First-principles data

| Compound | Space group | Case | Method | Result |
|---|---|---|---|---|
| Hf2Cu2AlSiAs2 | P-4m2 | - | mBEEF | density of states within about 0.2 eV of the Fermi level 0.187 states/eV per atom |
| NiO2 | P63mc | - | HSE06+D3(BJ) | bulk modulus 84 GPa |
| Ni₃FeBa₂P₈ | P4̄m2, tetragonal | - | PBEsol+DMFT | largest lasting moment of a d shell in the paramagnet 0.773 μB; largest instantaneous moment of a d shell 1.816 μB; mass enhancement of the quasiparticles 1.435 |
| InWO₄ | P3̄m1, trigonal | (101̄0) plane strained biaxially by -2% | DFT (r2SCAN) | electron effective mass 2.01 m_e |